First-principles data

Compound; Symmetry; Method; Result
Al2LiNi; P4/mmm; DFT-r2SCAN; K_0 86 GPa
B2CW2; P63/mmc; DFT-r2SCAN; "ρ_calc 13.49 g/cm3; ΔE vs. competing phases 14 meV/atom; atomisation energy per atom 7.48 eV atom⁻¹; density of states at the Fermi energy 0.09 per eV per atom"
ordered Sn0.1Ge0.9; I-4; r²SCAN+rVV10; K_0 70 GPa
MoO12P3Tl; R-3; DFT-r2SCAN; "ρ_calc 3.97 g/cm3; ΔE vs. competing phases 15 meV/atom; atomisation energy per atom 5.08 eV atom⁻¹"
Hf2Si3Zr3; P63/mcm; DFT-r2SCAN; average volume per atom 18.9 Å³ per atom
AlSi5Zr3; Cmcm; DFT-r2SCAN; average volume per atom 17.0 Å³ per atom
Ir3Sc4Tl2; Cmmm; DFT-r2SCAN; formation energy from the elements -0.80 eV atom⁻¹
TlNi2GeO3(AsO4); P31c; r²SCAN+U+rVV10; "ρ_calc 6.32 g/cm3; ΔE vs. competing phases 66 meV/atom"
AlGa2S4; P-3m1; r²SCAN+rVV10; K_0 40 GPa
K3S4Ta; Pnma; r²SCAN+rVV10; formation energy from the elements -1.48 eV atom⁻¹
Be2GdGe2; I4/mmm; DFT-r2SCAN; formation energy from the elements -0.35 eV atom⁻¹
Mo13Sn2; I4/mmm; DFT-r2SCAN; net magnetization 0.00 μB/atom